{"formula": "BaAg2BiSb", "sg": "P4/nmm, No. 129", "case": "121Sb Mössbauer spectrum", "xc": "r2SCAN+rVV10", "Sb isomer shift relative to InSb [mm/s]": 1.19, "quadrupole coupling eQV_zz at the Sb site [mm/s]": -1.92, "main component Vzz of the EFG tensor at Sb [×10²¹ V/m²]": 4.37, "EFG asymmetry parameter η at the Sb site": 0.00}
{"formula": "Sr2SeBr2", "sg": "R-3m, No. 166", "xc": "r2SCAN+rVV10", "valence-band hole effective mass within the ab plane [m0]": 1.4, "mh* (∥ c) [m0]": 19}
{"formula": "Zr2V3Si", "sg": "P63/mmc, No. 194", "xc": "r²SCAN", "plasma energy ħω_p [eV]": 2.23, "rms Fermi velocity ⟨v_F²⟩^(1/2) [×10⁵ m/s]": 2.30, "product of resistivity and mean free path [×10⁻¹⁶ Ω m²]": 25.0, "min. plasma freq. [eV]": 2.11, "Drude plasma energy (maximum over directions) [eV]": 2.29, "product of resistivity and electron mean free path along the most favourable axis [×10⁻¹⁶ Ω m²]": 23.9}
{"formula": "Hf2RhGe2", "sg": "C2/m, No. 12", "xc": "r²SCAN", "real permittivity ε′ at 633 nm": 8.7, "ε″(633 nm)": 21}
{"formula": "BaAsF5", "sg": "Pbcm", "xc": "r²SCAN", "energy separation ΔE to the next valence band [eV]": 0.00}
{"formula": "Sr2Ga3Sn", "sg": "Fmmm, No. 69", "xc": "r²SCAN", "perceptual lightness L*": 77, "colour parameter a*": -4, "CIELAB yellow-blue coordinate b*": 10, "CIELAB chroma": 11}
{"formula": "ZnIn2Sn", "sg": "P4/mmm, No. 123", "xc": "r²SCAN", "interband imaginary permittivity ε″ at 0.5 eV": 56, "interband imaginary permittivity ε″ at 0.75 eV": 39, "interband imaginary permittivity ε″ at 1 eV": 56, "interband imaginary permittivity ε″ at 1.25 eV": 55, "interband imaginary permittivity ε″ at 1.5 eV": 31, "interband imaginary permittivity ε″ at 2 eV": 22}
{"formula": "LiV2O5", "sg": "Pmn21, No. 31", "xc": "HSE", "largest sphere-integrated V moment magnitude [μB]": 0.68}
{"formula": "EuRu2P2", "sg": "I4/mmm, No. 139", "xc": "r²SCAN", "shear modulus μ [GPa]": 60.5, "Young's modulus (Y) [GPa]": 148, "ν": 0.23, "ρ [g/cm3]": 7.92, "modulus of hydrostatic compression [GPa]": 67.3, "universal anisotropy": 2.8}
{"formula": "DyPd2Sn", "sg": "Fm-3m, No. 225", "xc": "r²SCAN", "remark": "metallic, and in good metals electrons carry most of the heat", "electronic part of the thermal conductivity at room temperature derived from the electrical resistivity via the W–F law [W/m·K]": 8.5, "B/G": 5.09, "longitudinal elastic wave velocity (vl) [km/s]": 3.77, "transverse wave speed cT [km/s]": 1.49, "mean sound speed [km/s]": 1.69, "Debye temperature TD [K]": 188, "glass limit of κ_lat [W/m·K]": 0.53}
{"formula": "TbMn2Si2", "sg": "I4/mmm, No. 139", "xc": "r²SCAN", "C_abs/V of a small sphere in water (400–700 nm) [μm²/μm³]": 15, "C_abs/V of a small sphere in water (700–1350 nm) [μm²/μm³]": 5.4}
{"formula": "NpTe2Br2", "sg": "C2/m", "xc": "r2SCAN+rVV10", "total magnetic moment per atom [μ_B/atom]": 0.00}
{"formula": "Ti2SnS", "sg": "R3m, No. 160", "xc": "r²SCAN", "orbital-resolved DOS at EF for Ti 3d (eV⁻¹ per Ti atom)": 0.96, "orbital-resolved DOS at EF for Sn 5s (eV⁻¹ per Sn atom)": 0.020, "orbital-resolved DOS at EF for Sn 5p (eV⁻¹ per Sn atom)": 0.23, "orbital-resolved DOS at EF for S 3p (eV⁻¹ per S atom)": 0.049}
{"formula": "Li10Zn3Ge4O16", "sg": "P1, No. 1", "xc": "r²SCAN", "ΔEf [eV atom⁻¹]": -2.06}
{"formula": "MnPdAuAl", "sg": "F-43m, No. 216", "xc": "r²SCAN", "nearest-neighbour bond length d(Mn–Au) [angstrom]": 2.71, "nearest-neighbour bond length d(Mn–Pd) [angstrom]": 2.71, "nearest-neighbour bond length d(Pd–Al) [angstrom]": 2.71}
{"formula": "ZrIrPdZn", "sg": "I-4m2, No. 119", "xc": "r²SCAN", "mean ε2 over 800–2500 nm (interband only, no Drude term)": 26}
{"formula": "Cs2CdCr4O14·2H2O", "sg": "P-1, No. 2", "xc": "r²SCAN", "average electron effective mass [m0]": 29.00}
{"formula": "Ac2O2S", "sg": "P-3m1, No. 164", "xc": "r²SCAN", "energy separation ΔE to the next valence band [eV]": 0.00}
{"formula": "La4BiNSe2", "sg": "Cmcm", "xc": "r2SCAN+rVV10", "electron occupation of the 5d subshell per lanthanum atom": 1.8, "band center ε_5d − EF of occupied La states [eV]": -2.79, "electron occupation of the 4f subshell per lanthanum atom": 0.2, "band center ε_4f − EF of occupied La states [eV]": -2.43, "electron occupation of the 6s subshell per bismuth atom": 1.6, "band center ε_6s − EF of occupied Bi states [eV]": -10.65}
{"formula": "NaCd2CrF8", "sg": "Cmmm, No. 65", "xc": "r2SCAN+U", "mh* along a [m0]": 18, "mh* (∥ c) [m0]": 29}
{"formula": "ErNi2B2", "sg": "C2/c, No. 15", "xc": "r²SCAN", "perceptual lightness L*": 76, "colour parameter a*": -2, "CIELAB yellow-blue coordinate b*": 6, "CIELAB chroma": 6}
{"formula": "CuZnAl", "sg": "Imm2, No. 44", "xc": "r²SCAN", "hyperbolic spectral bandwidth Δ(ħω) [eV]": 0.00, "mean ε2 over 800–2500 nm (interband only, no Drude term)": 67}
{"formula": "MnIn2Br6Cl2", "sg": "C2/m", "xc": "r2SCAN+U+rVV10", "hole effective mass along [010] [m0]": 9.9, "hole band mass in a direction inclined at 28° to [001] [m0]": 16}
{"formula": "Hf6MnAl2", "sg": "P-62m, No. 189", "xc": "r²SCAN", "ρλ along the worst axis [×10⁻¹⁶ Ω m²]": 28.9}
{"formula": "β-KCeF4", "xc": "r2SCAN+U", "C44 [GPa]": 22.2, "C55 [GPa]": 29.6, "C66 [GPa]": 33.3}
{"formula": "Mg3GaSn2", "sg": "C2/c", "xc": "r²SCAN", "interband imaginary permittivity ε″ at 3 eV": 11, "interband imaginary permittivity ε″ at 5 eV": 2.2}
{"formula": "AgScS2", "sg": "R3m, No. 160", "xc": "r²SCAN", "theoretical band-gap energy [eV]": 1.54}
{"formula": "K2Sc2NpS6", "sg": "C2/m, No. 12", "xc": "r2SCAN+rVV10", "electron effective mass along a [m0]": 2.5, "electron effective mass me* along the b direction [m0]": 3.6}
{"formula": "NbVCAs", "sg": "P63mc", "xc": "r²SCAN", "theoretical band-gap energy [eV]": 0.00}
{"formula": "Cs2NpSe2Br2", "sg": "I4/mmm", "xc": "r2SCAN+rVV10 shifted to the HSE06 gap", "long-wavelength refractive index": 2.19, "ε_inf": 4.80, "n at 589 nm": 2.13, "long-wavelength birefringence": 0.415, "optical anisotropy Δn (589 nm)": 0.355, "direct absorption onset at α = 1 μm⁻¹ [eV]": 1.24}
{"formula": "Tl3Sc3HfTe8", "sg": "R-3m", "xc": "r2SCAN+rVV10", "Fermi-level DOS including spin-orbit effects [per eV per atom]": 0.012}
{"formula": "FeRh4Zn2Ga", "sg": "P4/mmm, No. 123", "xc": "r²SCAN", "interband imaginary permittivity ε″ at 0.5 eV": 19, "interband imaginary permittivity ε″ at 0.75 eV": 19, "interband imaginary permittivity ε″ at 1 eV": 24, "interband imaginary permittivity ε″ at 1.25 eV": 26, "interband imaginary permittivity ε″ at 1.5 eV": 24, "interband imaginary permittivity ε″ at 2 eV": 23}